Simulation summary

We ran r2SCAN with HSE06 band edges on the point defect V_O in CaGe4O9 [#5] (site 4c at 0.22 0.67 0.4, in the growth that favours it most) (remark: further charges may be stable) and found that its formation energy with Fermi level in mid gap is -0.03 eV.

When the CuCd2GaTe4 (101) surface [#121] (outermost layer a half-occupied layer of Cu, subsurface Te) is calculated with r2SCAN+rVV10, the surface energy is 0.49 J/m2.

We ran r2SCAN on the LaSiAs3 (110) surface [#33] (outermost layer La, subsurface LaAs) and found that its surface energy is 0.58 J/m2.

We ran HSE06 on the point defect I_Te in chalcopyrite AgAlTe2 and found that its transition level above valence band (+1/0) is 1.73 eV, its transition level below conduction band (+1/0) is 0.39 eV, its transition level above valence band (0/-1) is 1.73 eV and its transition level below conduction band (0/-1) is 0.38 eV.

We ran r2SCAN on the (011) surface of BeSiAsP [I212121] (ending in half a plane of As over Be) and found that its surface energy is 1.27 J/m2.

We ran r2SCAN on the FeGe2 (111) surface [#225] (outermost layer Ge, subsurface Fe) and found that its surface energy is 0.68 J/m2.

When the point defect V_Pd in BaDy2PdO5 [#127] is calculated with HSE06 (remark: 4f levels left out), the transition level above valence band (0/-2) is 0.87 eV and the transition level below conduction band (0/-2) is 3.02 eV.

We ran r2SCAN+rVV10 with HSE06 band edges on the point defect V_Ga in CuGaTeSe [#9] (in the growth that favours it most) (remark: further charges may be stable) and found that its formation energy with Fermi level at valence band top (charge 0) is 2.37 eV, its formation energy with Fermi level at valence band top (charge -1) is 2.40 eV, its formation energy with Fermi level at valence band top (charge -2) is 2.68 eV and its formation energy with Fermi level at valence band top (charge -3) is 3.26 eV.

When Mg on Si's site next to Mg on Si's site in β-Si3N4 [P63/m] is calculated with HSE06 (remark: Mg_Si–Mg_Si(-4) may not be converged), the transition level above valence band (-3/-4) is 3.15 eV and the transition level below conduction band (-3/-4) is 2.62 eV.

When the Zr6NiAl2 (0001) surface [#189] (outermost layer Zr3Ni, subsurface Zr3Al2 and, on the other side, outermost layer Zr3Al2, subsurface Zr3Ni) is calculated with r2SCAN, the mean surface energy is 1.88 J/m² and the mean tensile surface stress averaged over directions is 1.8 N/m.

We ran r2SCAN on the ScPtSn (11-22) surface [#190] (outermost layer a half-occupied layer of Pt, subsurface Pt and Sn and, on the other side, outermost layer a half-occupied layer of Pt, subsurface ScPt) and found that its mean surface energy is 1.22 J/m² and its mean tensile surface stress averaged over directions is 1.8 N/m.

When the point defect Ni_Ge in GeSb4S7 [#11] is calculated with HSE06, the transition level above valence band (0/-1) is 1.17 eV and the transition level below conduction band (0/-1) is 0.46 eV.

When Au migration by the interstitial mechanism in BN [F-43m] (zinc-blende, charge +1) is calculated with r2SCAN, the migration barrier (in all three dimensions) is 3.71 eV.

When the point defect N_O in BaTeO3 [#11] (site 2e at 0.85 0.25 0.89) is calculated with r2SCAN with HSE06 band edges (remark: further charges may be stable), the zero phonon line (electron capture at charge 0) is 1.95 eV, the relaxation energy (electron capture at charge 0) is 0.79 eV, the mean phonon energy (electron capture at charge 0) is 44 meV, the lower bound on the Huang Rhys factor (electron capture at charge 0) is 18.1, the classical barrier to nonradiative capture (electron capture at charge 0) is 0.42 eV and the emission peak if radiative (electron capture at charge 0) is 1.16 eV.

We ran r2SCAN on the Ta2GaC (0001) surface [#160] (outermost layer Ga, subsurface Ta and C and, on the other side, outermost layer Ta, subsurface C) and found that its mean surface energy is 2.56 J/m² and its mean tensile surface stress averaged over directions is 1.4 N/m.

When the C12H8FeN10 (20-1) surface [#12] (outermost layer H, subsurface H (out of NH), C, C (out of CH), H, a half-occupied layer of C, C, H (out of CH), N, N, N (out of NH), 2 C, 2 N and Fe) is calculated with r2SCAN+rVV10, the computed gap at face is 1.32 eV.